DFT results

At the PET-OMat-S (machine-learned potential) level, a neutral Cu-on-Sn antisite (next to 3 Au and 3 Cu) in AuCuSn2 in P-6m2 (32-atom cell, from the pure elements) shows a formation energy of 0.93 eV.
According to PET-OMat-S+D3(BJ) (machine-learned potential), a neutral Se-on-S antisite (site 3 of 3) in HgZn4S3Se2 in Cm (30-atom cell, from the pure elements) has a formation energy of 0.38 eV.
According to DFT (PBEsol), the V_Ti× defect in orthorhombic TiTaAl6 in #65 (32-atom host supercell, chemical potentials taken from the elemental phases) has a formation energy of 2.32 eV.
According to DFT (PBEsol), the As_Mo× defect (site 2 of 3) in monoclinic NbMo3As4 in #6 (32-atom supercell, -1% in-plane biaxial strain, (001)-oriented in the ordered crystal's frame, pure-element reservoirs) has a formation energy of 2.07 eV.
According to SevenNet-l3i5 (machine-learned potential), the V_S× defect in orthorhombic BeCdSeS in #25 (32-atom host supercell, chemical potentials taken from the elemental phases) has a formation energy of 2.21 eV.
At the DFT (PBE) level, the Si_Ti× defect (site 1 of 3) in orthorhombic NbTi3Si4 in #47 (32-atom host supercell, chemical potentials taken from the elemental phases) (remark: doubtful: it includes the strain energy of another functional's geometry) shows a formation energy of 1.38 eV.
According to DFT (PBEsol), the V_Pd× defect in trigonal CoPdNi in #156 (27-atom host supercell, chemical potentials taken from the elemental phases) has a formation energy of 1.42 eV.
At the DFT-LDA level, the F_i× defect in monoclinic Ga2Al3As5 in #8 (30-atom host supercell, chemical potentials taken from the elemental phases) (remark: doubtful: it includes the strain energy of another functional's geometry) shows a formation energy of -3.02 eV.
At the DFT-LDA level, a neutral O vacancy (site 3 of 4) in YScSi2O7 in C2 (33-atom cell, from the pure elements) (remark: doubtful: it includes the strain energy of another functional's geometry) shows a formation energy of 6.11 eV.
According to PET-OMat-S+D3(BJ) (machine-learned potential), the Se_i× defect in trigonal In3GaTeSe3 in #156 (32-atom host supercell, chemical potentials taken from the elemental phases) has a formation energy of 1.45 eV.
According to AM05, the V_B× defect (next to 1 N) in rhombohedral B2NP in #160 (28-atom host supercell, chemical potentials taken from the elemental phases) (remark: doubtful: it includes the strain energy of another functional's geometry) has a formation energy of 1.13 eV.
According to PBE+D3(BJ), the V_Te× defect in trigonal WMoSe3Te in #156 (24-atom host supercell, chemical potentials taken from the elemental phases) has a formation energy of 2.31 eV.
According to DFT (PBEsol), the V_Si× defect in tetragonal CeCo2Si2 in #139 (25-atom host supercell, chemical potentials taken from the elemental phases) has a formation energy of 3.64 eV.
At the PBE+D3 level, the V_Se× defect (site 2 of 3) in rhombohedral Mg3Zn3Se5O in #146 (24-atom host supercell, chemical potentials taken from the elemental phases) (remark: doubtful: it includes the strain energy of another functional's geometry) shows a formation energy of 3.19 eV.
According to PET-OMat-S (machine-learned potential), the V_In× defect in tetragonal Cu3In2GaSe6 in #115 (24-atom host supercell, chemical potentials taken from the elemental phases) has a formation energy of 2.57 eV.
According to DFT (PBEsol), the V_Te× defect (site 3 of 3) in monoclinic In4Te5S in #8 (30-atom host supercell, chemical potentials taken from the elemental phases) has a formation energy of 0.76 eV.
According to DFT (PBEsol), a neutral vanadium-on-Nb antisite defect in trigonal NbVC in #156 (27-atom host supercell, chemical potentials taken from the elemental phases) has a formation energy of 0.09 eV.
According to DFT (PBE), the V_B× defect (site 2 of 6) in hexagonal NbWB4 in #187 (48-atom host supercell, chemical potentials taken from the elemental phases) has a formation energy of 2.86 eV.
At the DFT (PBE) level, the Al_La× defect in rhombohedral LaYAl2O6 in #155 (40-atom host supercell, chemical potentials taken from the elemental phases) shows a formation energy of 4.48 eV.
At the DFT (PBEsol) level, the V_Pt× defect (5-fold site) in orthorhombic MoPt2Si3 in #26 (24-atom host supercell, chemical potentials taken from the elemental phases) shows a formation energy of 2.60 eV.
At the DFT-LDA level, the Zn_i× defect in rhombohedral MgZnGe2O6 in #146 (40-atom host supercell, chemical potentials taken from the elemental phases) (remark: doubtful: it includes the strain energy of another functional's geometry) shows a formation energy of 3.65 eV.
At the PET-OMat-S (machine-learned potential) level, the V_Sn× defect in tetragonal SnGeO2 in #129 (32-atom host supercell, chemical potentials taken from the elemental phases) (remark: doubtful: it includes the strain energy of another functional's geometry) shows a formation energy of 2.77 eV.
At the DFT (PBE) level, the Li_i× defect in monoclinic Sn3GeO8 in #10 (24-atom host supercell, chemical potentials taken from the elemental phases) shows a formation energy of -1.24 eV.
At the DFT (PBE) level, a neutral Hf vacancy in Hf2NP in R-3m (28-atom cell, from the pure elements) shows a formation energy of 2.29 eV.